DFT results

[DFT-r2SCAN] monoclinic Pd-Au-Ga compound Pd2AuGa8 [C2/m, monoclinic]: worst-axis ρ_0λ = 27.5 ×10⁻¹⁶ Ω m²
[DFT-r2SCAN] tetragonal Ti-Ir-Al compound TiIr5Al4 [P4/mmm, tetragonal]: worst-axis ρ_0λ = 20.7 ×10⁻¹⁶ Ω m²
[DFT-r2SCAN] Hf2Cr4Ge3C3 [C2/c]: worst-axis ρ_0λ = 35.9 ×10⁻¹⁶ Ω m²
[DFT-r2SCAN] tetragonal Sc-Ti-Ag compound ScTiAg4 [P4/mmm, tetragonal]: worst-axis ρ_0λ = 56.2 ×10⁻¹⁶ Ω m²